Calculated properties

HSE06 run on In2AsPS4Se4 (space group C2) (remark: doubtful: it includes the strain energy of another functional's geometry) finished: ΔE_mix vs. C2 InPS2Se2 and C2 InAsS2Se2 = 0.845 meV per atom